First-principles data

[r2SCAN] Ca₃Ag₃As₂Sb (space group #157), Au_Ag center, 1 out of 18: a-axis length = 7.320 Å, c-axis lattice parameter = 4.350 Å, avg. dopant–NN distance (12 neighbors) = 3.176 Å, change in cell volume per atom = -0.095 %
[r2SCAN] ordered ZnSe₀.₅Te₀.₅ (space group #8), Br_Te center (site 2 of 3), 1 out of 9: a-axis length = 15.45 Å, lattice parameter b = 4.188 Å, c-axis lattice parameter = 9.905 Å, avg. dopant–NN distance (4 neighbors) = 2.761 Å, change in cell volume per atom = 0.757 %
[r2SCAN] PdNi₂Si₃ (space group #99), Al_Si center (site 1 of 6), 1 out of 24: a-axis length = 3.194 Å, c-axis lattice parameter = 14.52 Å, avg. dopant–NN distance (10 neighbors) = 2.592 Å, change in cell volume per atom = 0.120 %
[r2SCAN+rVV10] Ta2NbWSe8 (space group Pmm2), N substituting for Se (next to 1 Ta and 2 W), 1 in 16: a-axis length = 3.391 Å, lattice parameter b = 13.04 Å, c-axis lattice parameter = 5.888 Å, avg. dopant–NN distance (3 neighbors) = 1.999 Å, change in cell volume per atom = -1.158 %